HgPbGe4Se4Te2 in Cm / OFR2 (remark: doubtful: it includes the strain energy of another functional's geometry) / ΔE_mix vs. P3m1 PbGe2Se2Te and P3m1 HgGe2Se2Te 6.714 meV atom⁻¹